According to PET-OMat-S (machine-learned potential), cubic Ca₂AuGa [#225] has a bulk modulus of 42 GPa.

According to PBEsol+U, cubic Cs₂VMnF₆ [#225] has a bulk modulus of 68 GPa.

At the PET-OMAD-S+D3(BJ) (machine-learned potential) level, triclinic Hf₂Se₄Br₃Cl [#1] shows a bulk modulus of 31 GPa.

At the DFT-PBEsol level, rhombohedral GaAlNP [#160] shows a bulk modulus of 115 GPa.

At the PET-OMAD-S (machine-learned potential) level, L12 VIr₃ shows a bulk modulus of 323 GPa.

According to DFT (LDA), rhombohedral NaClF₆ [#148] (remark: doubtful: it relaxed to a cell whose proportions differ from the given one's by over 8%) has a bulk modulus of 39 GPa.

At the MACE-MPA-0 (machine-learned potential) level, rhombohedral Ca₂HgO₃ [#166] shows a bulk modulus of 81 GPa.

According to DFT-HSE06, tetragonal RuRh₂Pt [#119] has a bulk modulus of 309 GPa.

At the DFT-r2SCAN level, tetragonal CaScSe₂ [#123] shows a bulk modulus of 67 GPa.

At the DFT-PBEsol level, Ga2SbBi [I-42d] shows a bulk modulus of 46 GPa.

According to DFT-HSE06, hexagonal NaIBr₂ [#194] has a bulk modulus of 12 GPa.

At the DFT-PBEsol level, SrCaCd2 [Amm2] shows a bulk modulus of 28 GPa.

At the MACE-MPA-0+D3(BJ) (machine-learned potential) level, orthorhombic SrCdOTe [#36] shows a bulk modulus of 44 GPa.

At the DFT-PBEsol level, tetragonal Ta₂W₂Ti [#107] shows a bulk modulus of 217 GPa.

At the PET-MAD-S 1.6 (machine-learned potential) level, rhombohedral Cd₂Zn₃S₂Te₃ [#160] shows a bulk modulus of 50 GPa.

At the HSE06+D3(BJ) level, triclinic RbTaOIBr₃ [#1] shows a bulk modulus of 18 GPa.